First-principles data

Sn3S5Se (P3m1) by PET-OMAD-S+D3(BJ) (machine-learned potential) => minimum optical phonon frequency ω_min at the Γ point (imaginary modes negative) 31.11 cm^-1